Simulation summary

We ran PBEsol on Sn2Sr3Te7 [I4/mmm] (pressurized to 2 GPa) and found that its lattice parameter a is 5.457 Å, its c-axis length is 26.63 Å, its density ρ is 5.836 g/cm³, its average distance from each atom to its closest neighbor is 2.933 Å and its average distance from the Sr site to its first coordination shell is 3.531 Å.